An O atom (neighbours Ga at 1.95 Å (which has 4 O), Ga at 2.00 Å (4 O), In at 2.07 Å (4 O), Zn at 2.11 Å (5 O); 2.44 Å from the defect) at an O vacancy (charge +2; the missing O was bonded to 2 In, 1 Ga and 1 Zn; nearest metals Zn at 2.0 Å, In at 2.4 Å, Ga at 2.6 Å, In at 2.8 Å and Zn at 3.2 Å) in amorphous InGaZnO$_4$ cooled from the melt at 3 K/ps was studied in r²SCAN (remark: not checked against measurements; a learned potential made the glass; without the cell's charged background, about 0.2 eV higher per unit of positive charge; with the core hole its sign may differ), where its initial-state O 1s binding-energy shift (relative to its element's mean in the defect-free film) equals 1.19 eV and its initial-state O 1s binding-energy shift (relative to the same atom without the defect) equals 0.74 eV.